With r²SCAN+rVV10, we obtain for Sb(0001) on CoSi(001) (FeSi structure) an interface separation energy of 1.11 J m⁻², a W_adh (upper limit 2 × metal surface energy) of 0.60 J m⁻², an equilibrium contact angle of 0 deg and a separation between the metal and substrate slabs of 2.30 angstrom. With r²SCAN+rVV10, we obtain for the P4_2/mnm MgF2(101)/P6_3/mmc MoS2(0001) interface a work of separation per unit area of 0.28 J m⁻², a d_min (film–substrate) of 3.00 angstrom and an interfacial dipole energy of 0.19 eV. With DFT-r2SCAN, we obtain for the ZrO2/largely disordered AlAu interface, with 7 interfacial O atoms per nm² (remark: a learned potential made the glass; this method failed its lab check) an effective metal work function of 3.828 eV. Calculations on the Rh2Si/N-terminated diamond(001) interface with r²SCAN with HSE06 band edges (remark: this method failed its lab check) yield a ΦBn of 3.26 eV and a ΦBp of 2.04 eV. With r²SCAN with HSE06 band edges, we obtain for the ZrO2/crystalline Zr3WC4 interface, with 2 interfacial O atoms per nm² (remark: a learned potential made the glass; doubtful) a ΦBp of 4.175 eV. With r²SCAN+rVV10 with HSE06 band edges, we obtain for Fm-3m SrPo(100) with a Fdd2 TiP2S6(110) overlayer a valence band offset (TiP2S6 relative to SrPo) of -2.34 eV and a conduction band offset (TiP2S6 relative to SrPo) of -1.51 eV. Calculations on Im-3m Nb(110) on C2/c Y2SiO5(20-1) with r²SCAN+rVV10 (remark: this method failed a lab check: work of separation) yield a work of separation per unit area of 1.66 J m⁻². Calculations on the Cd0.25Mg0.75S0.0625Se0.9375/CdS0.9375Se0.0625 heterojunction, coherently strained to (001)-oriented InP with HSE06 + SOC yield a conduction band offset (CdS0.9375Se0.0625 relative to Cd0.25Mg0.75S0.0625Se0.9375) of -0.808 eV, a valence band offset (Cd0.25Mg0.75S0.0625Se0.9375 relative to CdS0.9375Se0.0625) of -0.037 eV, a calculated band gap Eg of Cd0.25Mg0.75S0.0625Se0.9375 of 2.877 eV and a calculated band gap Eg of CdS0.9375Se0.0625 of 2.033 eV.